Simulation summary

r²SCAN gives the Ti-Ir-In compound Ti₅Ir₄In [P4/mmm, #123] a formation energy from the elements of -0.81 eV atom⁻¹.

r²SCAN+rVV10 gives strontium iridium antimonide (SrIrSb₂) [Immm, #71] a mean interband ε″ (800–2500 nm) of 18.

r²SCAN+rVV10 predicts that KHgBrF₂ [P2₁/m, #11] has a hole effective mass along a of 3.6 m_e, a hole mass along the b-axis of 5.9 m_e and an out-of-plane hole effective mass (⊥ ab) of 48 m_e.

r²SCAN with spin–orbit coupling predicts that RbWAsO6 [P312] has a r2SCAN+SOC band gap of 2.31 eV.